Calculations on LaScZn10 [Pmmm, #47] with DFT-r2SCAN yield a volume of 16.7 Å³ per atom.

With r2SCAN+U+rVV10, we obtain for manganese tetrachloride [P2/c, #13] a volume of 22.9 Å³ per atom.

With DFT-r2SCAN, we obtain for Ti4V [P-1, #2] a volume of 16.8 Å³ per atom.

With r2SCAN+rVV10, we obtain for La2SeS2 [Immm, #71] a volume of 33.0 Å³ per atom.

Calculations on AuIn [Pnma, #62] with DFT-r2SCAN yield a volume of 21.3 Å³ per atom.

Calculations on La4BiSbS2 [P2/m, #10] with r2SCAN+rVV10 yield a volume of 30.2 Å³ per atom.

Calculations on NbVPt14 [P4/mmm, #123] with DFT-r2SCAN yield a volume of 15.2 Å³ per atom.

Calculations on Ba2AuTe2F2 [P-4m2, #115] with r2SCAN+rVV10 yield a volume of 26.1 Å³ per atom.